First-principles data

## B$_{6}$P$_{5}$N [Cm], $\mathrm{V_{B}}^{0}$ center (site 2 of 4), 36-atom simulation cell, with respect to the elemental phases
LDA results
remark: doubtful: it includes the strain energy of another functional's geometry
formation energy E$_{f}$: 3.23 eV

## Ga$_{2}$InP$_{3}$ [I$\bar{4}$m2], $\mathrm{V_{In}}^{0}$ center, 30-atom simulation cell, with respect to the elemental phases
r²SCAN results
formation energy E$_{f}$: 4.18 eV

## ordered In$_{0.5}$Al$_{0.5}$N [Cm], $\mathrm{In_{i}}^{0}$ center, 36-atom simulation cell, with respect to the elemental phases
r²SCAN results
remark: doubtful: it includes the strain energy of another functional's geometry
formation energy E$_{f}$: 7.59 eV

## B2 RuAl [Pm-3m], neutral Ru vacancy, 32-atom cell, Ru-rich
PBEsol results
formation energy E$_{f}$: 1.70 eV

## AlBN$_{2}$ [P3m1], $\mathrm{V_{N}}^{0}$ center (next to 1 Al and 3 B), 36-atom simulation cell, with respect to the elemental phases
MACE-MPA-0 (machine-learned potential) results
formation energy E$_{f}$: 3.79 eV

## BiSbTe3 [C2/m], neutral Bi vacancy, 30-atom cell, from the pure elements
PBE+D3(BJ) results
formation energy E$_{f}$: 2.31 eV

## GaYSe$_{3}$ [P3m1], $\mathrm{V_{Y}}^{0}$ center, 35-atom simulation cell, with respect to the elemental phases
SevenNet-l3i5+D3(BJ) (machine-learned potential) results
formation energy E$_{f}$: 7.24 eV

## Al$_{6}$CuPt$_{2}$ [P$\bar{3}$m1], $\mathrm{V_{Al}}^{0}$ center (next to 6 Al and 4 Pt), 36-atom simulation cell, with respect to the elemental phases
PBEsol results
remark: doubtful
formation energy E$_{f}$: 2.62 eV

## CoFe$_{3}$B$_{4}$ [Amm2], $\mathrm{V_{B}}^{0}$ center (site 1 of 3), 24-atom simulation cell, with respect to the elemental phases
PET-OMat-S (machine-learned potential) results
formation energy E$_{f}$: 1.24 eV

## HfSiO4 [Cmmm], neutral O vacancy (next to 2 Si), 24-atom cell, from the pure elements
PBEsol results
formation energy E$_{f}$: 5.49 eV

## CaLiP [P31m], $\mathrm{V_{Li}}^{0}$ center, 27-atom simulation cell, with respect to the elemental phases
r²SCAN results
formation energy E$_{f}$: 2.30 eV

## t-tellurium, $\mathrm{V_{Te}}^{0}$ center, 27-atom simulation cell, with respect to the elemental phases
PBE+D4 results
remark: doubtful: it includes the strain energy of another functional's geometry
formation energy E$_{f}$: 0.75 eV
observed: Te (P3121): vacancy formation energy = 0.8 eV (single crystal, approximate, from quenched-in acceptor concentration attributed to vacancies, quenching)